compound  system  method  remark  C_Q(¹¹⁵In) [MHz]
amorphous InGaZnO4 generated with a cooling rate of 3 K/ps  In atom (bonded to 6 O at 2.05 to 2.25 Å), pristine, quenched model 4  r2SCAN with semicore states  such values missed their lab check, which had only other elements; a learned potential made the glass  173
amorphous In-Ga-Zn oxide (In:Ga:Zn = 3:1:2)  In atom (bonded to 6 O at 2.13 to 2.49 Å), defect-free, quenched sample 3  HSE06 on r2SCAN geometries  such values missed their lab check, which had only other elements; a learned potential made the glass  214